DFT results

1. a bilayer of GaSe-type GaInSe2 (Se-Ga-In-Se from the bottom) on GaSe-type GaInSe2 (Se-In-Ga-Se from the bottom) in AbbA AbbA stacking, sites lettered from the bottom, anions in capitals: optB86b-vdW (remark: not checked against measurements; sensitive to the choice of valence shells) ΔE_stack w.r.t. AbbA BccB 84.45 meV per unit cell, interlayer spacing d (between the facing atomic planes) 3.850 angstrom
2. bilayer of GaSe-type In2SSe (S-In-In-Se from the bottom) midway between AbbA BccB and AbbA CaaC stacking, registry given bottom first, anions in caps: rev-vdW-DF2 (remark: not checked against measurements; sensitive to the choice of valence shells) ΔE_stack w.r.t. AbbA BccB 20.85 meV per unit cell, interlayer spacing d (between the facing atomic planes) 3.111 angstrom